Simulation summary

* CuZrNS in R-3m, element: Cu, temperature: 600, vacancies: 4: PET-MAD corrected by r²SCAN, by classical dynamics log10 of Cu's tracer diffusion coefficient (or its upper limit) at 600 K with 4% of its sites empty, in dynamics under a potential corrected by DFT -5.40 cm²/s